Calculated properties

When La₃Pd₁₂ThS₁₆ (Fm-3) is calculated with r²SCAN, the net magnetization is 0.00 μB per atom.